DFT results

CHF₃ on alpha-cristobalite SiO₂(101) bearing 4.9 surface Si-CH₃ groups per nm², molecular adsorption, coverage 0.61 nm⁻² by ωB97M-V//r2SCAN+rVV10 (remark: not checked against measurements) => ΔE_ads (negative means binding) -0.28 eV